Calculated properties

At the LDA level, tetragonal Ca5 Se4 Te1 [I4/m, #87] (remark: doubtful) shows an electron effective mass m* of 0.40 m₀. According to r2SCAN, triclinic K1 S1 Se2 Sn1 [P-1, #2] has an electron effective mass m* of 0.60 m₀. According to rVV10, monoclinic As4 O2 S2 Se1 Te1 [Cm, #8] has an electron effective mass m* of 0.35 m₀. According to r2SCAN, Cu2HgCl3I [P1] has an electron effective mass m* of 0.30 m₀. At the rev-vdW-DF2 level, trigonal Pt1 S10 Sn2 Ti2 [P-3m1, #164] (remark: doubtful: the gap is so narrow that the bands may be inverted) shows an electron effective mass m* of 0.98 m₀. At the r2SCAN level, Rb2InBiI6 [R-3] shows an electron effective mass m* of 0.24 m₀. According to WC, monoclinic Bi1 Na2 O4 Y1 [P2/m, #10] has an electron effective mass m* of 0.45 m₀. According to PBEsol, orthorhombic Li2 S1 Se2 Si1 [Imm2, #44] has an electron effective mass m* of 0.44 m₀.